Computed values

crystal; space group; method; remark; result
LiBaOH; P4/nmm; MACE-MPA-0 (machine-learned potential); -; cell volume per atom 15 A^3/atom
La4TaAs2Te; P2/m; HSE; doubtful: the run may have ended in a false, metastable or unconverged electronic or spin state; "electronic DOS in a window of about ±0.2 eV centered on the Fermi energy 0.704 states/eV per atom; G_VRH 24.54 GPa; VRH-averaged elastic modulus E 64.49 GPa"